DFT results

Formula & Space group & Theory & Remark & Hole effective mass m$_h$* harmonically averaged over directions [mₑ] \\
\hline
Cu$_2$GeS$_3$ & Cmc2$_1$ & r²SCAN & doubtful & 0.367 \\